Simulation summary

When scandium [R-3m] (+2% biaxial strain in (0001), no Poisson relaxation) is calculated with DFT (PBEsol), the density of states within about 0.2 eV of the Fermi level is 1.915 states/eV per atom, the mean Fermi velocity is 2.086 10⁵ m/s, the energy relative to the unstrained cell is 7.654 meV/atom and the mean in-plane stress, positive in tension is 2.519 GPa.
When O6ReW [P4/mmm] ((001) plane strained biaxially by -2.4%) is calculated with DFT (r2SCAN), the density of states within about 0.2 eV of the Fermi level is 0.161 states/eV per atom.
We ran WC on AlCuPt2 [P4/mmm] (uniaxial [110] strain of -1.5%) and found that its density of states within about 0.2 eV of the Fermi level is 0.189 states/eV per atom and its mean Fermi velocity is 5.782 10⁵ m/s.
When N5Ta3Zr2 [R-3m] (under 20 GPa pressure) is calculated with DFT (PBEsol), the density of states within about 0.2 eV of the Fermi level is 0.365 states/eV per atom.
We ran DFT (PBEsol) on B8CrW [C2/m] and found that its density of states within about 0.2 eV of the Fermi level is 0.109 states/eV per atom.
When NbWSe2Te2 [P3m1] is calculated with r²SCAN+rVV10, the density of states within about 0.2 eV of the Fermi level is 0.516 states/eV per atom.
When C3Si2 [R3m] (under 9 GPa pressure) is calculated with DFT (PBE), the density of states within about 0.2 eV of the Fermi level is 0.059 states/eV per atom.
We ran SCAN on ScP2S4I [P4/mmm] (at 6 GPa) and found that its density of states within about 0.2 eV of the Fermi level is 0.233 states/eV per atom.